First-principles data

| Compound | Space group | System | Theory | Remark | Result |
|---|---|---|---|---|---|
| SrAg2Sb2 | P4/nmm | - | r2SCAN+rVV10 | metallic, and in good metals electrons carry most of the heat | K/μ 3.11; longitudinal wave velocity 3.53 km s⁻¹; S-wave velocity VS 1.67 km s⁻¹; average sound velocity 1.88 km s⁻¹; characteristic Debye temperature Θ 190 K; minimum lattice thermal conductivity κ_min 0.44 W m⁻¹ K⁻¹ |
| Zn5Te4S | Imm2 | - | r2SCAN+rVV10 | - | modulus of elasticity in shear 26.8 GPa; Young's modulus of elasticity 69.4 GPa; transverse contraction ratio 0.29; theoretical density 5.52 g/cm3; incompressibility K 56.1 GPa; elastic anisotropy index Aᵁ 0.76 |
| BaZnBi2 | I4/mmm | - | r2SCAN+rVV10 | - | minimum zinc–bismuth bond distance d_min 2.84 Å; nearest-neighbour spacing d(Bi–Bi) 3.26 Å; minimum barium–bismuth bond distance d_min 3.56 Å |
| K3AgCu2Br8 | P-3m1 | - | r2SCAN+U+rVV10 | - | Br 4p orbital occupancy per atom 5.6; bromine 4p band centre (filled states only, Fermi level at zero) -2.20 eV |
| V6Cr5Ni | Immm | - | r²SCAN | - | electric field gradient Vzz at Ni 0.93 ×10²¹ V/m²; asymmetry parameter η of the Ni EFG tensor 0.06; abs(CQ) for Ni 3.65 MHz; position of the highest-frequency peak in the nickel NQR spectrum 1.82 MHz |
| AlNSeBr3 | P21/c | - | r2SCAN+rVV10 | - | avg. Bader charge (Al) 2.40 e; avg. Bader charge (N) -1.36 e; avg. Bader charge (Se) 1.19 e; avg. Bader charge (Br) -0.74 e |
| Ir2Al5 | Cccm | - | r²SCAN | - | Ir-5d N(EF) per eV per Ir atom 0.27; Al-3p N(EF) per eV per Al atom 0.15 |
| Li2PuN2 | P-3m1 | - | r²SCAN | - | R(450 nm) 21 %; R(550 nm) 22 %; R(633 nm) 24 %; R(650 nm) 24 % |
| HfMnGe | I4/mmm | - | r²SCAN | With all its spins parallel, the crystal lies 49 meV per spin above this order in r2SCAN, which is far more than in the model. So its spins don't follow the model, and none of these values can be relied on | mean local plus induced spin moment per Mn atom 3.39 Bohr magnetons |
| Pt2AuBi4 | Fd-3m | - | r2SCAN+rVV10 | - | DOS(EF) (with SOC) 0.34 per eV per atom |
| CsB7O10(OH)2 | C2/c | - | r²SCAN | - | K/μ 2.31; longitudinal wave velocity 4.70 km s⁻¹; S-wave velocity VS 2.46 km s⁻¹; average sound velocity 2.76 km s⁻¹; characteristic Debye temperature Θ 361 K; minimum lattice thermal conductivity κ_min 1.0 W m⁻¹ K⁻¹ |
| NbAuZnGa | Pmmm | - | r²SCAN | - | abs(CQ) for Zn 13.0 MHz; position of the highest-frequency peak in the zinc NQR spectrum 3.76 MHz; electric field gradient Vzz at Ga 11.0 ×10²¹ V/m²; asymmetry parameter η of the Ga EFG tensor 0.14; abs(CQ) for Ga 45.6 MHz; position of the highest-frequency peak in the gallium NQR spectrum 22.9 MHz |
| Ru3Rh13 | Amm2 | 99Ru Mössbauer spectrum | r²SCAN | - | mean IS (vs. metallic Ru) -0.05 mm/s |
| Ti3WMo2B4 | Amm2 | - | r²SCAN | - | R(450 nm) 51 %; R(550 nm) 55 %; R(633 nm) 55 %; R(650 nm) 55 % |
| KFePt3O8 | Cm | - | r²SCAN | - | avg. Bader charge (K) 0.88 e; avg. Bader charge (Fe) 1.87 e; avg. Bader charge (Pt) 1.62 e; avg. Bader charge (O) -0.95 e |
| ZrNiPdAl | P-3m1 | - | r²SCAN | - | compression modulus 158 GPa |